First-principles data

When a surface Ru atom (bonded to 9 Ru, and to O of the adsorbate; 1.2 Å below the adsorbate-free surface's top heavy atom; one of 2 alike) beside intact adsorbed Hf(OMe)4 on Ru(0001), with a quarter layer of O in hcp hollows (2×2) (coverage 0.99 per nm²) is calculated with r2SCAN ΔSCF on r2SCAN+rVV10 geometries (remark: its lab check passed, but had no case like this), the binding energy of the Ru 3d5/2 photoemission line (zero at the Fermi level, calibrated using one measured line) is 279.77 eV, the Ru 3d5/2 chemical shift referenced to the substrate's own Ru 3d5/2 line is -0.23 eV, the initial-state contribution to the Ru 3d5/2 core-level shift relative to the substrate peak is -0.17 eV and the core-hole screening contribution to the Ru 3d5/2 BE shift relative to the substrate signal is -0.06 eV.